First-principles data

[r2SCAN+rVV10] α-cristobalite SiO2(101) with 4.9 single silanols per nm², etch step (*O)3Si(SH) + HF(g) → (*O)3SiF + H2S(g) (HF replacing SH), 1.63 nm² cell: equilibrium length of the product's new Si-F bond = 1.57 angstrom
[r2SCAN+rVV10] Si(111), with one H on each top Si atom, etch step (*Si)3Si• + CHF3(g) → (*Si)3SiF + CHF2(g) (the dangling bond taking F from CHF3), 1.15 nm² cell: equilibrium length of the product's new Si-F bond = 1.62 angstrom